When the isolated neutral Ge–Tc diatomic system (lowest electronic state found, head-on collision, by centre-of-mass energy) is calculated with scalar-relativistic PBE0 (remark: not checked against measurements), the distance of closest approach (at 1 eV) is 1.763 Å, the distance of closest approach (at 3 eV) is 1.695 Å, the distance of closest approach (at 10 eV) is 1.552 Å, the distance of closest approach (at 30 eV) is 1.353 Å, the distance of closest approach (at 100 eV) is 1.091 Å and the distance of closest approach (at 300 eV) is 0.848 Å.
We ran scalar-relativistic LDA on an isolated pair of neutral Sn atoms (lowest electronic state found, head-on collision, by centre-of-mass energy) (remark: not checked against measurements) and found that its distance of closest approach (at 1000 eV) is 0.726 Å and its distance of closest approach (at 3000 eV) is 0.526 Å.
We ran scalar-relativistic LDA on the isolated neutral Li–W diatomic system (lowest electronic state found, head-on collision, by centre-of-mass energy) (remark: not checked against measurements; lacks spin-orbit coupling, which matters here) and found that its distance of closest approach (at 1 eV) is 1.705 Å, its distance of closest approach (at 3 eV) is 1.526 Å, its distance of closest approach (at 10 eV) is 1.216 Å, its distance of closest approach (at 30 eV) is 0.983 Å and its distance of closest approach (at 100 eV) is 0.737 Å.
We ran scalar-relativistic CCSD(T) on an isolated pair of neutral As and Ir atoms (lowest electronic state found, head-on collision, by centre-of-mass energy) (remark: not checked against measurements; lacks spin-orbit coupling, which matters here) and found that its distance of closest approach (at 1 eV) is 1.719 Å, its distance of closest approach (at 3 eV) is 1.668 Å, its distance of closest approach (at 10 eV) is 1.550 Å, its distance of closest approach (at 30 eV) is 1.379 Å, its distance of closest approach (at 100 eV) is 1.145 Å and its distance of closest approach (at 300 eV) is 0.913 Å.
We ran scalar-relativistic MP2 on an isolated pair of neutral Ne and Cs atoms (lowest electronic state found, head-on collision, by centre-of-mass energy) (remark: not checked against measurements; the basis may hold a barely bound electron too tightly) and found that its distance of closest approach (at 3000 eV) is 0.3392 Å.
We ran scalar-relativistic LDA on the isolated neutral V–Ag diatomic system (lowest electronic state found, head-on collision, by centre-of-mass energy) (remark: not checked against measurements) and found that its distance of closest approach (at 1000 eV) is 0.600 Å and its distance of closest approach (at 3000 eV) is 0.4163 Å.
We ran scalar-relativistic PBE0 on the isolated neutral Na–Ge diatomic system (lowest electronic state found, head-on collision, by centre-of-mass energy) (remark: not checked against measurements) and found that its distance of closest approach (at 1000 eV) is 0.4433 Å and its distance of closest approach (at 3000 eV) is 0.2921 Å.
We ran scalar-relativistic LDA on the isolated neutral Cu–Tc diatomic system (lowest electronic state found, head-on collision, by centre-of-mass energy) (remark: not checked against measurements) and found that its distance of closest approach (at 1 eV) is 1.726 Å, its distance of closest approach (at 3 eV) is 1.648 Å, its distance of closest approach (at 10 eV) is 1.485 Å, its distance of closest approach (at 30 eV) is 1.274 Å, its distance of closest approach (at 100 eV) is 1.031 Å and its distance of closest approach (at 300 eV) is 0.812 Å.